{"formula": "tetragonal ThGeSe", "sg": "No. 139", "xc": "DFT (PBEsol)", "remark": "doubtful", "average DOS within approximately ±0.2 eV of the Fermi level [states/eV per atom]": 0.209}